| Crystal | Case | Functional | Remark | Removal energy (at the easiest site found, with any ligands taken from the surface) [eV] |
|---|---|---|---|---|
| 4H-SiC(0001), with one H on each top Si atom, after adsorbing 6.1 H per nm² | removal of one surface atom as SiH4(g), simulation cell with a 0.98 nm² cross-section parallel to the surface | rev-vdW-DF2//r²SCAN+rVV10 | not checked against measurements; a rebuilt layer, which a real surface needn't reach; an upper bound; on the hexagonally stacked one of this polytype's two terraces | 2.53 |
| initially bare W(110), after adsorbing 4.7 O per nm² | removal of one surface atom as W(g), 0.85 nm² cell | RPBE//r²SCAN+rVV10 | not checked against measurements; an upper bound | 8.50 |
| originally bare rutile-type TiO$_{2}$(110) slab with 3.5 O nm⁻² removed and 2 Cl added in place of each | removal of one surface atom as TiCl4(g), simulation cell with a 1.15 nm² cross-section parallel to the surface | r²SCAN+rVV10 | not checked against measurements; an upper bound; sensitive to the slab's thickness | 3.35 |
| Br-covered Ag(100) at a coverage of 6.0 Br atoms/nm², starting from the clean surface | removal of one surface atom as Ag(g), simulation cell with a 1.33 nm² cross-section parallel to the surface | r²SCAN+rVV10 | not checked against measurements; an upper bound | 3.61 |
| Br-covered Cu(100) at a coverage of 7.9 Br atoms/nm², starting from the clean surface | removal of one surface atom as CuBr(g), simulation cell with a 1.01 nm² cross-section parallel to the surface | RPBE//r²SCAN+rVV10 | not checked against measurements; an upper bound | 1.73 |
| F-covered Al(110) at a coverage of 2.2 F atoms/nm², starting from the clean surface | removal of one surface atom as AlF(g), simulation cell with a 0.90 nm² cross-section parallel to the surface | RPBE//r²SCAN+rVV10 | not checked against measurements; an upper bound | 1.60 |
| initially unpassivated, dimerized diamond (100) in the symmetric (2×1) structure, after adsorbing 23.7 oxygen atoms per nm² | removal of one surface atom as CO2(g), simulation cell with a 1.01 nm² cross-section parallel to the surface | rev-vdW-DF2//r²SCAN+rVV10 | not checked against measurements; a rebuilt layer, which a real surface needn't reach; an upper bound; r2SCAN+rVV10's magnetism here may be an artefact | 1.02 |
| hydroxylated α-Al$_{2}$O$_{3}$(0001) at 15.3 bridging OH per 100 Å², after replacing 5.1 OH per 100 Å² by F | removal of one surface atom as AlF3(g), simulation cell with a 1.37 nm² cross-section parallel to the surface | RPBE//r²SCAN+rVV10 | not checked against measurements; an upper bound | 2.85 |
| O-covered NiAl(110) at a coverage of 4.3 O atoms/nm², starting from the clean surface | removal of one surface atom as AlO(g), simulation cell with a 0.92 nm² cross-section parallel to the surface | rev-vdW-DF2//r²SCAN+rVV10 | not checked against measurements; an upper bound | 6.77 |
| surface-hydroxylated hexagonal La$_{2}$O$_{3}$(0001) with a rearranged, OH-bearing structure, after adsorption of 5.0 × 10¹⁴ HCl molecules/cm² | removal of one surface atom as H2O(g), simulation cell with a 1.20 nm² cross-section parallel to the surface | RPBE//r²SCAN+rVV10 | not checked against measurements; a rebuilt layer, which a real surface needn't reach; an upper bound | 1.24 |
| rearranged form of fluorinated β-Ga2O3(010), with terminal F and bridging F, after replacing 2.2 O per nm² by 2 F each | removal of one surface atom as GaF3(g), simulation cell with a 1.37 nm² cross-section parallel to the surface | r²SCAN+rVV10 | not checked against measurements; a rebuilt layer, which a real surface needn't reach; an upper bound | 3.81 |
| N-covered Ru(0001) at a coverage of 4.0 N atoms/nm², starting from the clean surface | removal of one surface atom as Ru(g), simulation cell with a 0.76 nm² cross-section parallel to the surface | r²SCAN+rVV10 | not checked against measurements; an upper bound | 8.99 |
| H-covered TiN(100) at a coverage of 16.8 H atoms/nm², starting from the clean surface | removal of one surface atom as TiH(g), simulation cell with a 0.71 nm² cross-section parallel to the surface | rev-vdW-DF2//r²SCAN+rVV10 | not checked against measurements; a rebuilt layer, which a real surface needn't reach; an upper bound | 7.64 |
| F-covered Mo(100) at a coverage of 30.3 F atoms/nm², starting from the clean surface | removal of one surface atom as MoF2(g), simulation cell with a 0.79 nm² cross-section parallel to the surface | RPBE//r²SCAN+rVV10 | not checked against measurements; a rebuilt layer, which a real surface needn't reach; an upper bound; its electronic state is in doubt; r2SCAN+rVV10's magnetism here may be an artefact | 2.89 |
| initially bare Si(100), with buckled dimers (p(2×2)), after adsorbing 13.5 H per nm² | removal of one surface atom as SiH2(g), 1.18 nm² cell | RPBE//r²SCAN+rVV10 | not checked against measurements; a rebuilt layer, which a real surface needn't reach; an upper bound | 2.33 |
| aminated monoclinic HfO2(001), with 3.8 bridging NH2 and 3.8 bridging OH per nm², after adsorbing 5.7 HCl per nm² | removal of one surface atom as HfCl4(g), 1.05 nm² cell | r²SCAN+rVV10 | not checked against measurements; a rebuilt layer, which a real surface needn't reach; an upper bound; the starting surface has a lower form | 4.88 |
| F-substituted GaN(0001) (8.6 OH replaced per nm², top Ga initially 75% OH-capped and 25% H$_{2}$O-capped) | removal of one surface atom as GaF3(g), simulation cell with a 1.05 nm² cross-section parallel to the surface | r²SCAN+rVV10 | not checked against measurements; an upper bound; the polar slab has an unscreened field; the starting surface has a lower form | 6.41 |
| Cl-covered Pt(110) at a coverage of 2.3 Cl atoms/nm², starting from the clean surface | removal of one surface atom as PtCl2(g), simulation cell with a 0.87 nm² cross-section parallel to the surface | rev-vdW-DF2//r²SCAN+rVV10 | not checked against measurements; an upper bound; its electronic state is in doubt; r2SCAN+rVV10's magnetism here may be an artefact | 5.04 |
| H-covered Ni(111) at a coverage of 6.4 H atoms/nm², starting from the clean surface | removal of one surface atom as Ni(g), simulation cell with a 0.62 nm² cross-section parallel to the surface | RPBE//r²SCAN+rVV10 | not checked against measurements; an upper bound; its electronic state is in doubt | 5.15 |
| F-covered RuAl(110) at a coverage of 23.9 F atoms/nm², starting from the clean surface | removal of one surface atom as AlF3(g), simulation cell with a 1.00 nm² cross-section parallel to the surface | rev-vdW-DF2//r²SCAN+rVV10 | not checked against measurements; a rebuilt layer, which a real surface needn't reach; an upper bound; r2SCAN+rVV10's magnetism here may be an artefact | 2.87 |
| wurtzite-structure ZnO (10$\bar{1}$0) facet taken from the bare state to a surface loading of 17.9 H atoms per nm² | removal of one surface atom as H2O(g), simulation cell with a 1.34 nm² cross-section parallel to the surface | RPBE//r²SCAN+rVV10 | not checked against measurements; a rebuilt layer, which a real surface needn't reach; an upper bound | 0.19 |
| initially bare Si0.5Ge0.5(100), with buckled dimers (p(2×2)), after adsorbing 3.3 F per nm² | removal of one surface atom as GeF4(g), simulation cell with a 1.23 nm² cross-section parallel to the surface | RPBE//r²SCAN+rVV10 | not checked against measurements; an upper bound; one random arrangement of the alloy | 6.59 |
| fluorinated bixbyite In2O3(111), with 3.4 bridging F per nm², after replacing 0.6 O per nm² by 2 F each | removal of one surface atom as InF3(g), 1.78 nm² cell | rev-vdW-DF2//r²SCAN+rVV10 | not checked against measurements; an upper bound | 6.53 |
| β-Si$_{3}$N$_{4}$ (10$\bar{1}$0) facet taken from the bare state to a loading of 4.5 adsorbed HF per nm² | removal of one surface atom as NH3(g), simulation cell with a 1.32 nm² cross-section parallel to the surface | RPBE//r²SCAN+rVV10 | not checked against measurements; a rebuilt layer, which a real surface needn't reach; an upper bound | 5.61 |
| fluorinated monoclinic ZrO2(001), with 7.5 bridging F per nm², after adsorbing 5.6 HF per nm² | removal of one surface atom as ZrF4(g), 1.07 nm² cell | r²SCAN+rVV10 | not checked against measurements; a rebuilt layer, which a real surface needn't reach; an upper bound | 4.37 |
| F-covered Ir(111) at a coverage of 15.7 F atoms/nm², starting from the clean surface | removal of one surface atom as IrF(g), simulation cell with a 0.76 nm² cross-section parallel to the surface | r²SCAN+rVV10 | not checked against measurements; an upper bound | 7.48 |
| H-covered InP(110) at a coverage of 12.2 H atoms/nm², starting from the clean surface | removal of one surface atom as InH3(g), simulation cell with a 1.47 nm² cross-section parallel to the surface | RPBE//r²SCAN+rVV10 | not checked against measurements; a rebuilt layer, which a real surface needn't reach; an upper bound | 2.05 |
| initially bare cubic TaN(100), after adsorbing 7.8 Cl per nm² | removal of one surface atom as TaCl5(g), 0.77 nm² cell | r²SCAN+rVV10 | not checked against measurements; an upper bound; r2SCAN+rVV10's magnetism here may be an artefact; the starting surface has a lower form | 5.38 |
| OH-terminated a-InGaZnO$_{4}$ with 1.7 HF/nm² adsorbed (rearranged structure) | removal of one surface atom as H2O(g), simulation cell with a 1.16 nm² cross-section parallel to the surface | RPBE//r²SCAN+rVV10 | not checked against measurements; a rebuilt layer, which a real surface needn't reach; an upper bound; one patch of a glass that a learned potential made | 1.62 |
| GaAs(110) (initially clean) + 8.9 HF(ads) per nm² | removal of one surface atom as GaF(g), simulation cell with a 1.35 nm² cross-section parallel to the surface | RPBE//r²SCAN+rVV10 | not checked against measurements; an upper bound | 1.79 |
| OH-terminated α-quartz SiO$_{2}$(0001) (9.7 geminal OH per nm²) after uptake of 2.8 HF per nm² | removal of one surface atom as SiF4(g), simulation cell with a 1.44 nm² cross-section parallel to the surface | r²SCAN+rVV10 | not checked against measurements; an upper bound | 13.64 |
| initially bare NiSi(010), in the setting Pnma, whose b is the shortest axis, after adsorbing 14.2 Cl per nm² | removal of one surface atom as NiCl2(g), 1.13 nm² cell | RPBE//r²SCAN+rVV10 | not checked against measurements; a rebuilt layer, which a real surface needn't reach; an upper bound; the starting surface has a lower form | 2.17 |